We ran HSE06-D3(BJ)//r2SCAN+rVV10 with a CCSD(T) cluster correction on the etch step (*O)2Si(OH)2 + H2O(g) → (*O)Si(OH)3 + *OH (H2O breaking the Si-O back bond; once the site has reacted with 1 H2O) on OH-functionalized amorphous SiO2 at 4.1 OH/nm² (initial coordination shell of the reacting Si: 4 O at 1.61, 1.63, 1.63 and 1.63 Å, scissile bond 1.63 Å, supercell area 1.45 nm²) (remark: r2SCAN+rVV10 missed its lab check on barriers; one patch of a glass that a learned potential made; one site of one small amorphous model; the surface is metastable, as it has a lower form) and found that its energy barrier from the adsorbed reactants to the transition state is 1.82 eV, its barrier height relative to the separated reactants is 1.11 eV and its reverse barrier height is 1.25 eV. We ran RPBE//r2SCAN+rVV10 on the reaction SiCl4(g) → SiCl3* + Cl* (dissociative adsorption) at two neighbouring atoms of a step's edge (bare Si and bare Si) on otherwise H-covered 4H-SiC(000-1) with bilayer steps (2.62 nm² cell) (remark: r2SCAN+rVV10 missed its lab check on barriers; a spin crossing wasn't calculated; its electronic state is in doubt) and found that its activation barrier from the adsorbed state is 0.57 eV, its activation energy of the reverse reaction is 2.56 eV and its effective energy barrier (largest climb from any state to any later state on the path) is 0.76 eV. When the etch step (*Si)2SiBr2 + HBr(g) → (*Si)SiBr3 + *SiH (HBr breaking the Si-Si back bond; once the site has reacted with 1 HBr) on Si(111) capped by a monolayer of Br, one on each topmost Si (1.15 nm² surface cell) is calculated with r2SCAN+rVV10 (remark: this method missed its lab check on barriers; a barrierless path may exist; a higher saddle may lie on the way; includes the strain of a crowded layer; other bonds change too; the saddle covers only a later part of the step), the intrinsic activation energy (relative to the adsorbed reactant) is 0.52 eV, the TS energy relative to separated reactants is 0.28 eV and the overall activation barrier (maximum energy increase from any state to a subsequent one) is 0.52 eV. We ran rev-vdW-DF2//r2SCAN+rVV10 on the reaction O-H* + RuCpEt(CO)2 → O-Ru(C5H5)(CO)2* + C2H6 (RuCpEt(CO)2 = dicarbonyl(cyclopentadienyl)(ethyl)ruthenium) on β-Si3N4(0001) with 6.0 OH and 6.0 NH per nm² (1.50 nm² cell) (remark: r2SCAN+rVV10 missed its lab check on barriers; the slab has a lower form) and found that its E_a from the adsorbed state is 1.26 eV and its TS energy relative to separated reactants is 0.69 eV. When the reaction AsH2C(CH3)3(g) → AsHC(CH3)3* + H* (dissociative adsorption) at the two atoms of one dimer (bare Ge and bare Ge) on H-terminated Si(001)-(2×1) except at the reaction site (2.36 nm² surface cell) is calculated with HSE06-D3(BJ)//r2SCAN+rVV10 (remark: r2SCAN+rVV10 missed its lab check on barriers), the activation barrier from the adsorbed state is 0.71 eV, the transition state energy with respect to the isolated reactants is -0.76 eV and the activation energy of the reverse reaction is 1.53 eV. We ran rev-vdW-DF2//r2SCAN+rVV10 on the etch step (*Ge)2GeBr2 + HF(g) → (*Ge)GeBr2F + *GeH (HF breaking the Ge-Ge back bond; once the site has reacted with 1 Br2) on Br-Ge(100) surface (2×1, 1 Br on each dimer atom) (1.28 nm² surface cell) (remark: r2SCAN+rVV10 missed its lab check on barriers; a barrierless path may exist; a higher saddle may lie on the way; includes the strain of a crowded layer; other bonds change too; the saddle covers only a later part of the step) and found that its energy barrier from the adsorbed reactants to the transition state is 0.71 eV, its barrier height relative to the separated reactants is 0.52 eV and its overall reaction barrier, taken as the greatest climb from any state to one after it is 0.71 eV.